Simulation summary

Task: estimate the HSE06-D3(BJ) on r²SCAN+rVV10 geometries result for a bilayer of α-In2Se3-type Al2Te3 (fourfold side down) on α-In2Se3-type Al2Te3 (fourfold side up) in AcBbA AcCbA stacking (sites lettered from the bottom, anions in capitals) (remark: not checked against measurements; sensitive to the layer spacing, which this method didn't relax).
Answer: energy relative to AcBbA BaAcB stacking 139.04 meV per unit cell